Calculated properties

[HSE06] CaC4O4 in I41/amd, (110) surface, 9.7 Å film: surface energy γ = 0.3 J m⁻²
[PET-OMAD-S (machine-learned potential)] Ag2Zn2InGaS6 in P1: bulk modulus B0 = 67 GPa